Simulation summary

1. gaseous SnMeCl2⁺, singlet, cation of: dichloro(methyl)tin: ωB97X-D3(BJ) energy of zero-point vibrations 1.062 eV, ω_min (harmonic) 40 cm-1, highest harmonic frequency ω_max 3212 cm-1
2. formation of [Cu(C₃H₆NO₂)(H₂O)₄]⁺ from [Cu(H₂O)₆]²⁺ and C₃H₆NO₂⁻ with release of 2 H₂O in aqueous solution, ligand, in any protonation state: β-alaninate: PBE0-D3(BJ)/SMD//B3LYP-D4 with 12 explicit outer waters (remark: the same calculation in ωB97M-V/SMD missed its lab check; the method's mean absolute error on like measurements is 2.2 log units) log10 of the stability constant at 25 °C 11.5
3. one additional O atom incorporated in an amorphous Mo₂C matrix, mean over cells, most stable site half filled in equilibrium with ideal triplet O2 gas: RPBE on rescaled r2SCAN geometries (remark: not checked against measurements; a learned potential made the glass) common logarithm of the gas pressure p (bar) at 25 °C -55.0, common logarithm of the gas pressure p (bar) at 100 °C -42.0, common logarithm of the gas pressure p (bar) at 400 °C -19.0
4. the gas-phase silylation SiBr4 + Si2H6 → SiH3SiBr3 + SiH3Br: ωB97X-D3(BJ) Si–Br bond distance (reacting bond, first reactant) 2.18 Å, MBO(Si–Br) for the reacting bond in the first reactant 1.26, q(Si) (Hirshfeld, reactant 1) 0.25 e, length of the Si-Si bond of the second reactant that undergoes reaction 2.33 Å, Mayer bond order of the reacting Si–Si bond in the second reactant 0.95, q_Hirshfeld(Si) at the reaction site in reactant 2 0.2 e